compound; space group; system; theory; remark; result
HfSiO4; I41/amd; Ti on Hf's site next to a vacancy of Si, charge -3, spin 1/2, about Cs symmetry, nucleus: Ti with 6 O at 1.75 to 2.39 Å, part of the defect, 3.73 Å from the atom with the most spin; HSE; -; "Voronoi spin population of the atom 0.002 electrons; d-orbital spin population in the atom's PAW sphere 0.002 electrons"
3C-SiC; -; Cr replacing Si, 3C polytype, charge +1, spin 1/2, about D2d symmetry, nucleus: Si with 4 C at 1.88 to 1.90 Å, 3.1 Å from the atom with the most spin, mean of 8 alike; r2SCAN on HSE06 geometries; -; Voronoi spin population of the atom 0.010 electrons
zincblende Si₀.₅Ge₀.₅; -; pair made of P replacing Ge and P replacing Si, an ordered alloy, charge +1, spin 1/2, about C3v symmetry, nucleus: P with 3 Ge at 2.38 Å and 1 P at 2.68 Å, part of the defect and with the most spin; HSE; -; "Voronoi spin population of the atom 0.308 electrons; N_s↑ − N_s↓ in the atom's PAW sphere 0.054 electrons; p-orbital spin population in the atom's PAW sphere 0.153 electrons; d-orbital spin population in the atom's PAW sphere 0.001 electrons"
GaP; -; Mn replacing Ga, charge 0, spin 2, about C3v symmetry, nucleus: P with 4 Ga at 2.35 to 2.36 Å, 5.95 Å from the atom with the most spin, mean of 6 alike; PBEsol on HSE06 geometries; -; Voronoi spin population of the atom 0.009 electrons
HfZrO4; Pc; Y on Zr's site next to a vacancy of O, polar orthorhombic phase, Hf and Zr in alternate (001) planes, charge 0, spin 1/2, on the O site with 1 Hf and 2 Zr at a mean 2.11 Å, about C1 symmetry, nucleus: Hf with 6 O at 2.03 to 2.20 Å, with the most spin; HSE; -; "Voronoi spin population of the atom 0.234 electrons; N_s↑ − N_s↓ in the atom's PAW sphere 0.004 electrons; p-orbital spin population in the atom's PAW sphere 0.006 electrons; d-orbital spin population in the atom's PAW sphere 0.096 electrons"
beta-Si3N4; P63/m; C on Si's site next to Hf on Si's site, charge -1, spin 1/2, about Cs symmetry, nucleus: Si with 4 N at 1.73 to 1.74 Å, 2.65 Å from the atom with the most spin, mean of 2 alike; PBEsol on HSE06 geometries; -; Voronoi spin population of the atom 0.018 electrons
Si; -; pair made of a Pt substitutional and a Sn substitutional, charge +1, spin 1/2, about Cs symmetry, nucleus: Si with 3 Si at 2.33 to 2.36 Å and 1 Sn at 2.55 Å, 6.22 Å from the atom with the most spin; HSE; -; "Voronoi spin population of the atom 0.032 electrons; N_s↑ − N_s↓ in the atom's PAW sphere 0.001 electrons; p-orbital spin population in the atom's PAW sphere 0.014 electrons"
zinc-blende GaAs; F-43m; Si on Ga's site next to interstitial H, charge +1, spin 1/2, about C3v symmetry, nucleus: Ga with 4 As at 2.44 to 2.46 Å, 5.88 Å from the atom with the most spin, mean of 3 alike; PBEsol on HSE06 geometries; this charge is never the stable one; Voronoi spin population of the atom 0.014 electrons